Simulation summary

Task: estimate the r²SCAN result for La2Al7 (P-3m1).
Answer: bulk modulus K 73 GPa

Q: What does r²SCAN give for K2NaOBr (P4/mmm, tetragonal)?
A: The bulk modulus K is 26 GPa.

Q: What does r²SCAN give for Zr3TaGa2N2 (P3m1, trigonal)?
A: The bulk modulus K is 168 GPa.

Q: What does r2SCAN+D4 give for Sb2SiTe4 (R-3m, rhombohedral)?
A: The bulk modulus K is 31 GPa.